Computed values

Calculations on Ca3BiSb in Pmmn with r2SCAN with spin–orbit coupling (remark: The undoped crystal's own electrons and holes change the coefficient by 10 μV/K or more up to 10¹⁸ per cm³ at 600 K and up to 10¹⁹ at 900 K, and the second set's often at heavier doping and lower temperature too. Those values hang on the gap, and on giving electrons and holes the same relaxation time. r2SCAN usually makes a gap too narrow) yield a thermoelectric power of the undoped crystal at 900 K of 0 μV/K. With r2SCAN with spin–orbit coupling, we obtain for BaSrMgP2 in Cmc21 a thermoelectric power of the undoped crystal at 600 K of -452 μV/K. With r2SCAN with spin–orbit coupling, we obtain for Al3As2CuSe2 in P-4m2, no. 115 (remark: The undoped crystal's own electrons and holes change the coefficient by 10 μV/K or more up to 10¹⁸ per cm³ at 900 K, and the second set's often at heavier doping and lower temperature too. Those values hang on the gap, and on giving electrons and holes the same relaxation time. r2SCAN usually makes a gap too narrow. HSE06 gives these bands a gap of 1.97 eV) an intrinsic Seebeck coefficient along the a axis at 600 K of -628 μV/K and an intrinsic Scc(600 K) of -844 μV/K. With HSE06 with spin–orbit coupling, we obtain for AuBaLaTe3 in Cmcm, no. 63 an intrinsic Seebeck coefficient along the a axis at 600 K of 28 μV/K. With r2SCAN with spin–orbit coupling, we obtain for Fe(C4H4N8)(SCN)2·2H2O in P-1 (remark: The undoped crystal's own electrons and holes change the coefficient by 10 μV/K or more up to 10¹⁹ per cm³ at 600 K and up to 10²⁰ at 900 K, and the second set's often at heavier doping and lower temperature too. Those values hang on the gap, and on giving electrons and holes the same relaxation time. r2SCAN usually makes a gap too narrow; The holes are so heavy that they may hop rather than move in bands, which the calculation assumes) an intrinsic Seebeck coefficient along the direction of highest electrical conductivity at 300 K of 637 μV/K and a Seebeck coeff. (intrinsic, 2nd most conductive direction, 300 K) of -577 μV/K. Calculations on lithium monophosphide in P21/c, no. 14 with HSE06 with spin–orbit coupling yield an intrinsic Seebeck coefficient along the direction of highest electrical conductivity at 900 K of -48 μV/K. Calculations on Mg2Ga2Se5 in P-3m1 with HSE06 with spin–orbit coupling yield an intrinsic Seebeck coefficient along the a axis at 600 K of -777 μV/K and an intrinsic Scc(600 K) of -1101 μV/K. Calculations on Sr2Ca2Bi2S in I4/mmm with r2SCAN with spin–orbit coupling (remark: The undoped crystal's own electrons and holes change the coefficient by 10 μV/K or more up to 10¹⁸ per cm³ at 900 K, and the second set's often at heavier doping and lower temperature too. Those values hang on the gap, and on giving electrons and holes the same relaxation time. r2SCAN usually makes a gap too narrow. HSE06 gives these bands a gap of 0.77 eV) yield a thermoelectric power of the undoped crystal at 900 K of -8 μV/K. Calculations on Bi2Ge3S6 in C2/m with HSE06 with spin–orbit coupling yield a thermopower S at 300 K (undoped, direction of third-highest electrical conductivity) of 284 μV/K, a thermopower S at 600 K (undoped, direction of third-highest electrical conductivity) of 332 μV/K and a thermopower S at 900 K (undoped, direction of third-highest electrical conductivity) of 297 μV/K. Calculations on orthorhombic silicon phosphide with HSE06 with spin–orbit coupling yield an intrinsic Scc(900 K) of 307 μV/K. With r2SCAN with spin–orbit coupling, we obtain for IrGa2 in Cmcm (remark: The undoped crystal's own electrons and holes change the coefficient by 10 μV/K or more up to 10²¹ per cm³ at 300 K, up to 10²¹ at 600 K and up to 10²¹ at 900 K, and the second set's often at heavier doping and lower temperature too. Those values hang on the overlap, and on giving electrons and holes the same relaxation time. HSE06 gives these bands no gap) an intrinsic Scc(300 K) of 0 μV/K and an intrinsic Scc(600 K) of 0 μV/K. Calculations on AuLaSb in P63/mmc, no. 194 with r2SCAN with spin–orbit coupling (remark: The undoped crystal's own electrons and holes change the coefficient by 10 μV/K or more up to 10²⁰ per cm³ at 300 K, up to 10²⁰ at 600 K and up to 10²⁰ at 900 K, and the second set's often at heavier doping and lower temperature too. Those values, of which some even have their sign reversed, hang on the overlap, and on giving electrons and holes the same relaxation time. r2SCAN can close a real gap) yield a thermoelectric power of the undoped crystal at 300 K of 36 μV/K, a thermoelectric power of the undoped crystal at 600 K of 13 μV/K and a thermoelectric power of the undoped crystal at 900 K of -2 μV/K. Calculations on LaScS3 in Pnma with r2SCAN with spin–orbit coupling yield a thermoelectric power of the undoped crystal at 900 K of 323 μV/K. Calculations on Ba3S2Te in P-3m1, no. 164 with HSE06 with spin–orbit coupling yield an intrinsic Seebeck coefficient along the a axis at 900 K of -542 μV/K and an intrinsic Scc(900 K) of -1263 μV/K. Calculations on Cu2HfSe3 in C2/m, no. 12 with r2SCAN with spin–orbit coupling (remark: The undoped crystal's own electrons and holes change the coefficient by 10 μV/K or more up to 10¹⁸ per cm³ at 600 K and up to 10¹⁹ at 900 K, and the second set's often at heavier doping and lower temperature too. Those values, of which some even have their sign reversed, hang on the gap, and on giving electrons and holes the same relaxation time. r2SCAN usually makes a gap too narrow) yield a thermoelectric power of the undoped crystal at 300 K of -55 μV/K. Calculations on beta-zirconium diiodide with HSE06 with spin–orbit coupling yield an intrinsic Seebeck coefficient along the a axis at 300 K of -687 μV/K and an intrinsic Sbb(300 K) of 549 μV/K. With HSE06 with spin–orbit coupling, we obtain for CdO4Pd3 in Pm-3n, no. 223 a thermoelectric power of the undoped crystal at 300 K of -211 μV/K, a thermoelectric power of the undoped crystal at 600 K of -101 μV/K and a thermoelectric power of the undoped crystal at 900 K of -53 μV/K. With HSE06 with spin–orbit coupling, we obtain for ordered BeGeAs1.5P0.5 in C2, no. 5 a Seebeck coeff. (intrinsic, 2nd most conductive direction, 600 K) of -4 μV/K, a Seebeck coeff. (intrinsic, 2nd most conductive direction, 900 K) of 9 μV/K and a thermopower S at 600 K (undoped, direction of third-highest electrical conductivity) of 102 μV/K. With HSE06 with spin–orbit coupling, we obtain for Sr3In4Pb in Cmcm an intrinsic Sbb(600 K) of 2 μV/K and an intrinsic Sbb(900 K) of -1 μV/K. Calculations on α-PbO2 in Pbcn with HSE06 with spin–orbit coupling yield a thermoelectric power of the undoped crystal at 300 K of -297 μV/K, a thermoelectric power of the undoped crystal at 600 K of -160 μV/K and a thermoelectric power of the undoped crystal at 900 K of -125 μV/K. Calculations on C9H9Br2CuN2 in C2/m, no. 12 with HSE06 with spin–orbit coupling (remark: The electrons are so heavy that they may hop rather than move in bands, which the calculation assumes) yield a Seebeck coeff. (intrinsic, 2nd most conductive direction, 600 K) of -348 μV/K, a Seebeck coeff. (intrinsic, 2nd most conductive direction, 900 K) of -198 μV/K, a thermopower S at 600 K (undoped, direction of third-highest electrical conductivity) of -429 μV/K and a thermopower S at 900 K (undoped, direction of third-highest electrical conductivity) of -319 μV/K. Calculations on AuSb2S2 in P21/m with r2SCAN with spin–orbit coupling (remark: The undoped crystal's own electrons and holes change the coefficient by 10 μV/K or more up to 10²¹ per cm³ at 300 K, up to 10²¹ at 600 K and up to 10²¹ at 900 K, and the second set's often at heavier doping and lower temperature too. Those values hang on the overlap, and on giving electrons and holes the same relaxation time. r2SCAN can close a real gap. HSE06 gives these bands no gap) yield a Seebeck coeff. (intrinsic, 2nd most conductive direction, 300 K) of 18 μV/K, a Seebeck coeff. (intrinsic, 2nd most conductive direction, 600 K) of 28 μV/K and a Seebeck coeff. (intrinsic, 2nd most conductive direction, 900 K) of 35 μV/K. With r2SCAN with spin–orbit coupling, we obtain for In2MoO6 in P42/mnm, no. 136 (remark: The undoped crystal's own electrons and holes change the coefficient by 10 μV/K or more up to 10¹⁸ per cm³ at 900 K, and the second set's often at heavier doping and lower temperature too. Those values hang on the gap, and on giving electrons and holes the same relaxation time. r2SCAN usually makes a gap too narrow. HSE06 gives these bands a gap of 2.32 eV) a thermoelectric power of the undoped crystal at 600 K of -651 μV/K. With r2SCAN with spin–orbit coupling, we obtain for B6Rh8Sr3 in Fmmm, no. 69 (remark: The undoped crystal's own electrons and holes change the coefficient by 10 μV/K or more up to 10²¹ per cm³ at 300 K, up to 10²¹ at 600 K and up to 10²¹ at 900 K, and the second set's often at heavier doping and lower temperature too. Those values, of which some even have their sign reversed, hang on the overlap, and on giving electrons and holes the same relaxation time. r2SCAN can close a real gap) a thermoelectric power of the undoped crystal at 300 K of 3 μV/K, a thermoelectric power of the undoped crystal at 600 K of 3 μV/K and a thermoelectric power of the undoped crystal at 900 K of 3 μV/K.